Computed values

LAK with a full core hole on r²SCAN geometries predicts that an O atom (neighbours Zn at 1.93 Å (which has 4 O), Zn at 2.06 Å (4 O), Zn at 2.07 Å (4 O), In at 2.18 Å (5 O); 2.58 Å from the defect) at an O vacancy (charge +2; the missing O was bonded to 2 In and 2 Zn; nearest metals In at 2.2 Å, Zn at 2.3 Å, Zn at 2.4 Å, In at 2.5 Å and In at 3.4 Å) in a-In–Ga–Zn–O with cation ratio In:Ga:Zn = 4:2:3 (remark: such values missed their lab check; a learned potential made the glass) has a shift of the onset of the O K-edge absorption (relative to the same atom without the defect) of 0.12 eV and a shift of the centroid of the O K-edge absorption (relative to the same atom without the defect) of 0.00 eV.

r²SCAN with half a core hole gives an O atom (neighbours In at 2.14 Å (which has 5 O), In at 2.18 Å (5 O), In at 2.22 Å (4 O), In at 2.23 Å (5 O); 2.48 Å from the defect) at an O vacancy (charge 0; the missing O was bonded to 3 In; nearest metals In at 1.5 Å, In at 1.9 Å, In at 2.9 Å, In at 3.5 Å and In at 3.7 Å) in amorphous In-Ga-Zn oxide (In:Ga:Zn = 4:1:1) (remark: such values missed their lab check; a learned potential made the glass; the structure isn't a minimum in HSE06) a shift of the onset of the O K-edge absorption (relative to the same atom without the defect) of -0.49 eV and a shift of the centroid of the O K-edge absorption (relative to the same atom without the defect) of -0.37 eV.